When the reaction O-H* + HfCl4 → O-HfCl3* + HCl at a full inhibitor layer of butanethiol (bound by BuSH + OH* → C4H9S* + H2O; 2.7 per nm²) on amorphous TiO2 with 4.1 OH per nm² (1.46 nm² cell) is calculated with ωB97M-V//r2SCAN+rVV10 (remark: not checked against measurements; one patch of a glass that a learned potential made), the final-state energy with products adsorbed, relative to reactants at infinite separation is -1.16 eV and the overall energy change of reaction from isolated reactants to isolated products is -0.59 eV. When MgOs3B4 in Cmcm (at the r2SCAN equilibrium geometry, lattice constants ordered a < c < b) is calculated with LAK, the ballistic conductance per unit area across the (001) plane is 0.575 ×10¹⁵ S/m², the ballistic conductance per unit area across the (100) plane is 0.434 ×10¹⁵ S/m², the ballistic conductance per unit area across the (010) plane is 0.188 ×10¹⁵ S/m², the ballistic conductance per unit area across the (110) plane is 0.422 ×10¹⁵ S/m², the ballistic conductance per unit area across the (101) plane is 0.451 ×10¹⁵ S/m² and the ballistic conductance per unit area across the (011) plane is 0.477 ×10¹⁵ S/m². When the nitrogen-on-oxygen substitutional defect in InGaZnO4 (amorphous) (O site with Ga–O = 1.92 Å and Zn–O = 1.94, 1.99, 2.06 Å before defect formation) is calculated with HISS (remark: a learned potential made the glass; not checked against measurements, and a related check on crystals missed; a single hole may be bound too weakly; one site in one model), the charge-state transition level (0/+) under the CBM is 1.37 eV, the charge-state transition level (-/0) under the CBM is 1.84 eV, the charge-state transition level (0/+) referenced to the VBM is 2.06 eV and the charge-state transition level (-/0) referenced to the VBM is 1.59 eV. We ran ωB97M(2)//PBE0-D3(BJ) on the gas-phase reaction [InCl3]2 → 2 InCl3 and found that its enthalpy of dissociation at 298 K is 127.3 kJ/mol.